{"compound": "wurtzite GaN", "space_group": "P63mc", "system": "Fe on Ga's site next to Ge on Ga's site, in its lowest form at each charge", "method": "DFT-r2SCAN", "remark": "not checked against measurements", "lowest principal value of the force dipole tensor at defect charge q = 0 (positive when it dilates the crystal) [eV]": 1.1, "intermediate eigenvalue of the elastic dipole tensor in charge state 0 (positive for lattice expansion) [eV]": 2.1, "maximum eigenvalue of the elastic dipole tensor Pij for q = 0 (positive = expansive) [eV]": 3.4}
{"compound": "4H-SiC", "system": "(C_Si–Ga_Si) defect complex, global-minimum configuration found for each charge state", "method": "DFT-HSE06", "remark": "not checked against measurements", "lowest principal value of the force dipole tensor at defect charge q = 0 (positive when it dilates the crystal) [eV]": -13.0, "intermediate eigenvalue of the elastic dipole tensor in charge state 0 (positive for lattice expansion) [eV]": -6.2, "maximum eigenvalue of the elastic dipole tensor Pij for q = 0 (positive = expansive) [eV]": -5.5}
{"compound": "tetragonal rutile SnO2", "system": "substitutional Re impurity at the Sn site, energetically preferred configuration in each charge state", "method": "DD-r²SCAN", "remark": "the supercell may bias an open shell's anisotropy; not checked against measurements", "lowest principal value of the force dipole tensor at defect charge q = +2, Fermi level at the top of the valence band (positive when it dilates the crystal) [eV]": -10.3, "intermediate principal value of the force dipole tensor (elastic dipole, positive for dilation of the crystal) in the +2 charge state, EF at the valence band top [eV]": -4.5, "highest elastic dipole principal value for the defect with charge +2, Fermi level at the top of the valence band (expansion positive) [eV]": -4.0}
{"compound": "quartz (SiO₂)", "space_group": "P3₂21, no. 154", "system": "(F_O–Zr_Si) defect complex, global-minimum configuration found for each charge state", "method": "DD-r²SCAN", "remark": "not checked against measurements", "lowest principal value of the force dipole tensor at defect charge q = +1, Fermi level at the top of the valence band (positive when it dilates the crystal) [eV]": -3.3, "intermediate principal value of the force dipole tensor (elastic dipole, positive for dilation of the crystal) in the +1 charge state, EF at the valence band top [eV]": 1.6, "highest elastic dipole principal value for the defect with charge +1, Fermi level at the top of the valence band (expansion positive) [eV]": 7.6}